At the DFT-PBEsol level, ordered Ga0.75Al0.25Sb (Amm2) (-1.2% strain applied along the [001] axis) (remark: without LO-TO splitting) shows a highest zone-center phonon frequency of 320 cm-1.